Computed values

At the DFT (r2SCAN) level, MgInRhO$_{4}$ in P4$_{1}$22, #91 shows an electrons per atom (filled shells, O 2p) of 5.0 and a band centre from the valence band top (filled shells, O 2p) of -3.99 eV. At the DFT (r2SCAN) level, HfZrFeNi in F-43m shows an electrons per atom (filled shells, Ni 3d) of 8.7 and a band centre from the Fermi level (filled shells, Ni 3d) of -2.68 eV. At the DFT (r2SCAN) level, Ni$_{9}$GaSb$_{2}$ in P4/mmm, #123 shows an electrons per atom (filled shells, Sb 5s) of 1.6, a band centre from the Fermi level (filled shells, Sb 5s) of -11.09 eV, an electrons per atom (filled shells, Sb 5p) of 3.5 and a band centre from the Fermi level (filled shells, Sb 5p) of -5.58 eV. At the r²SCAN+rVV10 level, C20H13IO2S in P-1 shows an electrons per atom (filled shells, S 3p) of 2.7, a band centre from the valence band top (filled shells, S 3p) of -5.01 eV, an electrons per atom (filled shells, I 5p) of 4.9 and a band centre from the valence band top (filled shells, I 5p) of -1.48 eV. At the DFT (r2SCAN) level, Nb$_{2}$Cr$_{4}$Al$_{3}$C$_{3}$ in C2/c, #15 shows an electrons per atom (filled shells, C 2p) of 3.2 and a band centre from the Fermi level (filled shells, C 2p) of -4.86 eV. According to DFT (r2SCAN), Pd$_{2}$InSb in P2$_{1}$/c, #14 has an electrons per atom (filled shells, Sb 5s) of 1.6, a band centre from the Fermi level (filled shells, Sb 5s) of -9.78 eV, an electrons per atom (filled shells, Sb 5p) of 3.2 and a band centre from the Fermi level (filled shells, Sb 5p) of -3.88 eV. According to DFT (r2SCAN), PbTeF6 in P21/c has an electrons per atom (filled shells, Pb 6s) of 1.9, a band centre from the valence band top (filled shells, Pb 6s) of -4.35 eV, an electrons per atom (filled shells, Pb 6p) of 0.6, a band centre from the valence band top (filled shells, Pb 6p) of -3.24 eV, an electrons per atom (filled shells, Te 5s) of 1.6 and a band centre from the valence band top (filled shells, Te 5s) of -7.67 eV. According to DFT (r2SCAN), Hf$_{3}$RuGa$_{3}$ in Cmcm, #63 has an electrons per atom (filled shells, Ga 4p) of 2.4 and a band centre from the Fermi level (filled shells, Ga 4p) of -3.17 eV. At the DFT (r2SCAN) level, Sr$_{6}$CeO$_{8}$ in Fm$\bar{3}$m, #225 shows an electrons per atom (filled shells, Ce 5d) of 1.6, a band centre from the valence band top (filled shells, Ce 5d) of -1.79 eV, an electrons per atom (filled shells, Ce 4f) of 0.9, a band centre from the valence band top (filled shells, Ce 4f) of -0.53 eV, an electrons per atom (filled shells, O 2p) of 5.2 and a band centre from the valence band top (filled shells, O 2p) of -0.99 eV. According to DFT (r2SCAN), Sr$_{5}$Pd$_{2}$In in I4/mcm, #140 has an electrons per atom (filled shells, Pd 4d) of 9.7, a band centre from the Fermi level (filled shells, Pd 4d) of -2.71 eV, an electrons per atom (filled shells, In 5s) of 1.7, a band centre from the Fermi level (filled shells, In 5s) of -5.08 eV, an electrons per atom (filled shells, In 5p) of 3.5 and a band centre from the Fermi level (filled shells, In 5p) of -0.86 eV. According to DFT (r2SCAN), ZrMo$_{2}$O$_{8}$ in P$\bar{3}$m1, #164 has an electrons per atom (filled shells, Zr 4d) of 1.6, a band centre from the valence band top (filled shells, Zr 4d) of -2.97 eV, an electrons per atom (filled shells, Mo 4d) of 3.4, a band centre from the valence band top (filled shells, Mo 4d) of -3.42 eV, an electrons per atom (filled shells, O 2p) of 4.7 and a band centre from the valence band top (filled shells, O 2p) of -1.75 eV. According to r²SCAN+rVV10, IrIn$_{6}$Sb$_{2}$ in P$\bar{6}$2m, #189 has an electrons per atom (filled shells, Ir 5d) of 8.2, a band centre from the Fermi level (filled shells, Ir 5d) of -2.75 eV, an electrons per atom (filled shells, In 5s) of 1.3, a band centre from the Fermi level (filled shells, In 5s) of -5.00 eV, an electrons per atom (filled shells, In 5p) of 1.7 and an electrons per atom (filled shells, Sb 5s) of 1.6. At the DFT (r2SCAN) level, NiPd$_{5}$ in P$\bar{6}$2m, #189 shows an electrons per atom (filled shells, Ni 3d) of 8.6, a band centre from the Fermi level (filled shells, Ni 3d) of -2.32 eV, an electrons per atom (filled shells, Pd 4d) of 9.3 and a band centre from the Fermi level (filled shells, Pd 4d) of -2.59 eV. At the r²SCAN+U level, Fe$_{2}$PaF$_{11}$ in Ibam, #72 shows an electrons per atom (filled shells, Fe 3d) of 5.5, a band centre from the valence band top (filled shells, Fe 3d) of -5.24 eV, an electrons per atom (filled shells, Pa 6d) of 1.2, a band centre from the valence band top (filled shells, Pa 6d) of -3.37 eV, an electrons per atom (filled shells, Pa 5f) of 1.2 and a band centre from the valence band top (filled shells, Pa 5f) of -2.35 eV. At the r²SCAN+rVV10 level, Sb(SeO$_{3}$)F in P2$_{1}$/m, #11 shows an electrons per atom (filled shells, Sb 5s) of 1.6, a band centre from the valence band top (filled shells, Sb 5s) of -5.62 eV, an electrons per atom (filled shells, Sb 5p) of 1.3, a band centre from the valence band top (filled shells, Sb 5p) of -4.12 eV, an electrons per atom (filled shells, Se 4p) of 2.1 and a band centre from the valence band top (filled shells, Se 4p) of -5.16 eV. At the DFT (r2SCAN) level, LiCa$_{2}$Si$_{3}$ in Pnnm, #58 shows an electrons per atom (filled shells, Si 3p) of 3.5 and a band centre from the Fermi level (filled shells, Si 3p) of -2.63 eV.